{"compound": "Al2 As1 B2 P3", "space_group": "Pm", "method": "PBEsol", "heat of formation [eV/atom]": -0.23}
{"compound": "B20 PtAl", "system": "+3.6% axial strain along [111] at fixed cross-section", "method": "HSE06", "remark": "without LO-TO splitting", "highest-frequency Γ mode without LO–TO splitting [1/cm]": 328}
{"compound": "La1 Li2 Na1 Sb2", "space_group": "P-3m1", "method": "PBEsol", "remark": "without LO-TO splitting", "highest-frequency Γ mode without LO–TO splitting [1/cm]": 353}
{"compound": "diindium selenide (In2Se)", "space_group": "P-3m1", "method": "BEEF-vdW", "cell volume per atom [Å^3/atom]": 31.8}